Calculated properties

Q: What does PBEsol+D3(BJ) give for ZnCdN12 (space group P1) (remark: doubtful: it includes the strain energy of another functional's geometry)?
A: The E_mix (ref. ZnN₆ and CdN₆, both C2) is 7.274 meV per atom.